o-Hf<sub>0.5</sub>Zr<sub>0.5</sub>O<sub>2</sub>(100) on a-SiO<sub>2</sub>, Zr atom (bonded to 6 O at 1.97 to 2.48 Å; 2.2 Å from the defect's centre; 1.5 Å into the orthorhombic Hf0.5Zr0.5O2 from the interface) at an O vacancy with added 2 H (charge +4; 0.7 Å into the amorphous SiO2 from the interface) in a stack by HSE06 ΔSCF (remark: atoms' shifts narrowly missed their lab check; one small model of the interface; the alloy is an ordered stand-in; the passivant doesn't stay bonded at the defect) => ΔBE (Zr 3d, same atom, with defect minus without) 1.94 eV
monoclinic zirconia, substitutional C impurity at the O site paired with a substitutional Sr impurity at the Zr site, charge 0, on the O site with 3 Zr at 2.05 to 2.16 Å, atom: Zr with 6 O at 1.96 to 2.33 Å and 1 C at 2.18 Å, 2.2 Å from the defect by PBEsol ΔSCF on r2SCAN geometries (remark: such values missed their lab check, which had only other elements) => E<sub>B</sub>(Zr 3d) − E<sub>B</sub>(Zr 3d, perfect crystal) -0.79 eV